{"formula": "Li4MgIn2GeTe4Se4", "sg": "No. 111", "xc": "r²SCAN+rVV10", "volume [Å³/atom]": 27.9}
{"formula": "InGeSe", "sg": "No. 166", "xc": "the study of doping limits (r²SCAN+rVV10, against HSE06's band edges)", "Fermi-level limit for hole doping, measured upward from the top of the valence band [eV]": -0.69, "E_CBM − E_pin for n-type doping [eV]": -0.66}
{"formula": "Cu2MgTe2", "sg": "No. 164", "xc": "r²SCAN", "theoretical density [g cm⁻³]": 6.19, "energy above the convex hull of competing phases [meV per atom]": 112, "atomization energy per atom [eV per atom]": 3.16}
{"formula": "CuPtS2", "sg": "Pmmm", "case": "(001) surface, slab: large", "xc": "RPBE", "H adsorption energy (RPBE) [eV]": 0.30, "S adsorption energy (RPBE) [eV]": 0.73, "RPBE adsorption energy difference E_ads(H) − E_ads(S) [eV]": -0.44}
{"formula": "KAlSi", "sg": "No. 129", "xc": "r²SCAN+rVV10", "heat of formation [eV per atom]": -0.16}
{"formula": "HfTi2N2", "sg": "No. 71", "xc": "r²SCAN", "shear elastic modulus [GPa]": 142, "Young's modulus [GPa]": 348}
{"formula": "Nd2Sc2SnSiO", "sg": "No. 12", "xc": "r²SCAN", "bulk modulus B0 [GPa]": 86}
{"formula": "ScIrH6", "sg": "No. 166", "xc": "r²SCAN", "volume [Å³/atom]": 7.5}
{"formula": "Ti7C6", "sg": "P-1", "case": "dilute Cu solute", "xc": "r²SCAN", "dissolution energy of copper [eV]": 2.85, "dissolution energy of copper at saturation [eV]": 2.85, "misfit volume of Cu [Å^3]": 9.1, "excess of the dissolution enthalpy at saturation over its element-referenced value [eV]": 0.00}
{"formula": "Mg2Zn7Sn2TeO16", "sg": "No. 5", "xc": "HSE", "calculated electronic band gap [eV]": 3.32}
{"formula": "CsZr6Te2", "sg": "No. 139", "xc": "GGA-PBEsol", "shear elastic modulus [GPa]": 32, "Young's modulus [GPa]": 82}
{"formula": "ordered Hg0.5Cd0.5Te0.5Se0.5", "sg": "No. 160", "xc": "HSE", "calculated smallest valence-to-conduction band separation at the same k-point [eV]": 0.40}